Simulation summary

formula, space group, functional, remark, average electron effective mass [m₀]
Cd1 Hg1 Mn2 S3 Se1, "Pm, no. 6", PBEsol, not the ground state, 0.07